DFT results

According to optB86b-vdW on r²SCAN geometries, substitutional Cr on the Ti site in TiC in No. 225 (rich limits from the elemental reference phases or the onset of spontaneous vacancy formation, neglecting secondary compound phases) (remark: not checked against measurements) has a defect formation energy of dissolved Cr, Ti-rich chemical potentials, bulk Cr reference of 1.07 eV and a defect formation energy of dissolved Cr, C-rich chemical potentials, bulk Cr reference of 0.21 eV.
At the PBEsol on r²SCAN geometries level, a substitutional Bi atom in Cu in No. 225 (remark: not checked against measurements) shows an E_sol(Bi) vs. bulk Bi of 1.84 eV.
At the PBEsol on r²SCAN geometries level, Zn on Si's site in Mo3Si in Pm-3n (remark: not checked against measurements) shows a defect formation energy of dissolved Zn, chemical potentials fixed by bulk Zn and bulk Si of 1.26 eV.
According to RPBE on rescaled r²SCAN geometries, interstitial I in RhSi in No. 62 (lowest-energy site, I referenced to gas-phase I2) (remark: not checked against measurements; the lowest interstitial has a host atom off its site, which may take a high barrier to reach; the small cell strains the interstitial, raising its energy) has an E_sol (no ZPE) of 6.03 eV and a ZPE-corrected solution energy (ZPE from r2SCAN) of 6.05 eV.